DFT results

SrLuReH6 (F-43m) was studied in hybrid DFT (HSE06), where its calculated least direct gap equals 3.05 eV and its calculated band gap with spin-orbit coupling equals 2.89 eV.